| compound | symmetry | system | functional | remark | E_B(Ga 2p) − E_B(Ga 2p, perfect crystal) [eV] |
|---|---|---|---|---|---|
| InGaZnO4 | P2/m | P on O's site, Ga and Zn ordered in rows, charge +1, on the O site with 2 Ga at 1.90 Å and 2 Zn at 1.99 to 2.34 Å, atom: Ga with 4 O at 1.87 to 2.31 Å and 1 P at 2.28 Å, 2.3 Å from the defect | HSE06 ΔSCF on r²SCAN geometries | such values missed their lab check, which had only other elements | -0.08 |